At the RPBE//rev-vdW-DF2 level, adsorbed RuO3 on Al/Ru-terminated RuAl(110) (remark: the same calculation in rev-vdW-DF2 missed its lab check; some starts fell apart, so it may be short-lived) shows an E_ads (negative if bound) of -3.90 eV and a ΔE_f (vs. Ru(s), H2O(g), H2(g)) of 1.62 eV.
According to r²SCAN+rVV10, CF2 on AlN(10-10) with every top Al capped by one OH and every top N capped by one H (coverage 1.08 per nm², intact) (remark: not checked against measurements; the surface is metastable, as it has a lower form; at best metastable, as a reacted form is lower in r2SCAN+rVV10) has an adsorption energy E_ads (negative = exothermic) of -0.48 eV.
According to RPBE//rev-vdW-DF2, CH3CH2I on N(CH3)2-precovered Mo(110) (4.5 N(CH3)2/nm²) (1.12 nm² cell) (remark: the same calculation in rev-vdW-DF2 missed its lab check on clean surfaces; the program warned about an electronic state; the layer rearranges into a higher form than its reference, and a lower one may exist) has an E_ads (negative if bound) of 0.66 eV and a ΔE_ads relative to the clean surface (positive = weaker adsorption) of 1.21 eV.
According to r²SCAN+rVV10//rev-vdW-DF2, Ru(dmpd)2 adsorbed on Ru(0001) precovered with 1.3 dmpd per nm² (1.59 nm² cell, dmpd: 2,4-dimethylpentadienyl) (remark: the same calculation in rev-vdW-DF2 missed its lab check on clean surfaces) has an E_ads (negative if bound) of -1.36 eV and a ΔE_ads relative to the clean surface (positive = weaker adsorption) of 0.59 eV.
According to rev-vdW-DF2//r²SCAN+rVV10, SiH2Cl2 on GaN(10-10) capped by one F per surface Ga and one H per surface N (coverage 1.01 per nm², intact) (remark: not checked against measurements; at best metastable, as a reacted form is lower in r2SCAN+rVV10) has an adsorption energy E_ads (negative = exothermic) of -0.44 eV.
At the optB88-vdW//rev-vdW-DF2 level, SiH3CH3 adsorbed on Si-terminated CoSi2(111) precovered with 6.3 CH2CHCH2 per nm² (1.12 nm² cell) (remark: the same calculation in rev-vdW-DF2 missed its lab check on clean surfaces; the surface itself rearranges; the search may have missed a lower arrangement of the layer) shows an E_ads (negative if bound) of -0.46 eV and a ΔE_ads relative to the clean surface (positive = weaker adsorption) of -0.11 eV.
According to optB88-vdW//rev-vdW-DF2, Ir(C2H4)2(acetylacetonate) adsorbed on the Ir(111) surface pre-covered by 15.5 Zn atoms per nm² (1.61 nm² cell, acac: acetylacetonate) (remark: the same calculation in rev-vdW-DF2 missed its lab check on clean surfaces) has an E_ads (negative if bound) of -1.06 eV.
At the rev-vdW-DF2 level, chd adsorbed on Rh(111) precovered with 2.5 Me-amd per nm² (1.57 nm² cell, Me-amd: N,N'-dimethylacetamidinate, chd: 1,3-cyclohexadiene) (remark: this method missed its lab check on clean surfaces) shows an E_ads (negative if bound) of -1.72 eV.
At the rev-vdW-DF2//r²SCAN+rVV10 level, ClF3 on amorphous HfO2 bearing 6.7 nm⁻² F (coverage 0.84 per nm², intact) (remark: not checked against measurements; partly dissociated, with a bond stretched by over 18%; one small patch, and a learned potential made the glass; the surface is metastable, as it has a lower form; at best metastable, as a reacted form is lower in r2SCAN+rVV10) shows an adsorption energy E_ads (negative = exothermic) of -1.03 eV.
According to r²SCAN+rVV10//rev-vdW-DF2, SiH3N(CH3)2 adsorption on the Ru/Si-terminated CsCl-type RuSi(110) surface bearing 12.3 O per nm² (0.97 nm² cell) (remark: the same calculation in rev-vdW-DF2 missed its lab check on clean surfaces; the surface itself rearranges; the layer rearranges into a lower form than its reference; an adsorbed state may be short-lived; it may split as it lands; the search may have missed a lower arrangement of the layer; may include a further rebuilding of the surface) has an E_ads (negative if bound) of -0.47 eV.
At the rev-vdW-DF2 level, NiCp2 adsorbed on Ni/Si-terminated NiSi(111) precovered with 2.6 N(CH3)2 per nm² (1.54 nm² cell) (remark: this method missed its lab check on clean surfaces) shows an E_ads (negative if bound) of -1.15 eV and a ΔE_ads relative to the clean surface (positive = weaker adsorption) of 0.75 eV.
According to r²SCAN+rVV10//rev-vdW-DF2, an adsorbed Cl atom on the Si-terminated NiSi2(111) surface precovered with 3.5 CH3/nm² (1.15 nm² cell) (remark: the same calculation in rev-vdW-DF2 missed its lab check on clean surfaces) has an E_ads (negative if bound) of -3.60 eV and a ΔE_ads relative to the clean surface (positive = weaker adsorption) of 0.07 eV.
According to ωB97M-V//r²SCAN+rVV10, MgCp2 adsorbed on bare monoclinic ZrO2(-111) (coverage 0.75 per nm², intact) (remark: not checked against measurements; partly dissociated, with a bond stretched by over 18%) has an adsorption energy E_ads (negative = exothermic) of -2.62 eV.
At the r²SCAN+rVV10//rev-vdW-DF2 level, SiH3Cl adsorbed on Si-terminated PtSi(011) (axes b < a < c) precovered with 3.8 CH2CHCH2 per nm² (1.58 nm² cell) (remark: the same calculation in rev-vdW-DF2 missed its lab check on clean surfaces) shows an E_ads (negative if bound) of -0.37 eV and a ΔE_ads relative to the clean surface (positive = weaker adsorption) of -0.03 eV.
At the ωB97M-V//r²SCAN+rVV10 level, hexafluoroacetylacetone (enol) adsorbed on Si(100)-(2×1), with one NH2 and one H on each dimer, and every NH2 on the same side of the row (coverage 0.85 per nm², intact) (remark: not checked against measurements; at best metastable, as a reacted form is lower in r2SCAN+rVV10) shows an adsorption energy E_ads (negative = exothermic) of -0.63 eV.
At the rev-vdW-DF2 level, CH2CCHCCH adsorbed on Al-terminated NiAl(100) (remark: this method missed its lab check) shows an E_ads (negative if bound) of -4.55 eV and an E_form using CH4 gas and H2 gas as references of 4.82 eV.
At the RPBE-D3//r²SCAN+rVV10 level, atomic N adsorbed on bare amorphous Al2O3 (coverage 0.90 per nm²) (remark: not checked against measurements; one small patch, and a learned potential made the glass) shows an adsorption energy E_ads (negative = exothermic) of -1.38 eV and an adsorption energy referenced to half a gas-phase N2 molecule of 3.68 eV.
According to optB88-vdW//rev-vdW-DF2, CH3NCH2 adsorbed on the Si-terminated TaSi2(10-12) surface precovered with 11.8 Si atoms/nm² (1.53 nm² cell) (remark: the same calculation in rev-vdW-DF2 missed its lab check on clean surfaces) has an E_ads (negative if bound) of -2.02 eV and a ΔE_ads relative to the clean surface (positive = weaker adsorption) of -0.08 eV.
According to rev-vdW-DF2//r²SCAN+rVV10, AsH3 on OH-terminated hexagonal La2O3(0001) with 10.0 OH per square nanometre (coverage 0.83 per nm², intact) (remark: not checked against measurements; one of several forms of this termination; the surface is metastable, as it has a lower form; a bond of the surface opens) has an adsorption energy E_ads (negative = exothermic) of -0.30 eV.
At the RPBE//rev-vdW-DF2 level, MoOCl4 adsorbed on Si-terminated Mo3Si(110) precovered with 14.8 H per nm² (1.35 nm² cell) (remark: the same calculation in rev-vdW-DF2 missed its lab check on clean surfaces; the layer rearranges into a higher form than its reference, and a lower one may exist; it may split as it lands) shows an E_ads (negative if bound) of -1.09 eV and a ΔE_ads relative to the clean surface (positive = weaker adsorption) of 0.55 eV.
At the RPBE-D3//r²SCAN+rVV10 level, EtOH adsorbed on fluorinated anatase TiO2(001), with 4.7 terminal F per nm² (coverage 0.78 per nm², intact) (remark: not checked against measurements; the real surface's reconstruction is left out) shows an adsorption energy E_ads (negative = exothermic) of -0.91 eV.